First-principles data

At the r²SCAN+rVV10 level, C14H16N2O2 in P21 shows a hole mass (along b) of 12 m_e and a hole mass (at 5° from c) of 45 m_e.